Computed values

## LaScPd2 (P4/mmm), (110) surface plane, slab thickness = 11.9 Å
DFT (r2SCAN) results
DOS within ~0.2 eV of EF: 0.817 states/eV per atom

## Sc3NiC4 (Immm)
hybrid DFT (HSE06) results
DOS within ~0.2 eV of EF: 0.137 states/eV per atom

## LiTiFePt (F-43m)
DFT (PBEsol) results
DOS within ~0.2 eV of EF: 1.049 states/eV per atom
average Fermi velocity: 2.443 10⁵ m/s
spin polarization near the Fermi level: -59.91 %
GH: 54.08 GPa
modulus of elasticity (Hill average): 144.3 GPa
elastic stiffness coefficient c11: 197.4 GPa

## FePdSb4 (P21/c), (001) surface plane, slab thickness = 12.8 Å
TASK results
DOS within ~0.2 eV of EF: 0.440 states/eV per atom